DFT (r2SCAN) gives Mg31ReC48 (Cm) a volume of 11 Å³ per atom.
HSEsol gives Cu12Nb3AsTe16 (I-43m) a calculated band gap of 0.3 eV.
r2SCAN+U gives RbAlW2O8 (P-3m1) a magnetic moment of 0.0 μB per atom.
HSE06, as a correction to r2SCAN+rVV10 predicts that the (110) surface of Mg2ZnSeS2 (Cmc21) has an ionisation energy by HSE06 of 6.96 eV and an electron affinity by HSE06 at the most stable face of 2.96 eV.